{"formula": "trigonal BiLiCs2Br6", "sg": "P-3m1", "case": "temperature: 300, bands: hse06, carriers: holes, doping: 19", "xc": "perturbation theory (r2SCAN)", "electronic permittivity, as AMSET was given it": 3.5}
{"formula": "Be2PdS3", "sg": "P42/mmc", "case": "temperature: 300, bands: hse06, carriers: holes, doping: 19", "xc": "perturbation theory (r2SCAN)", "electronic permittivity, as AMSET was given it": 7.3}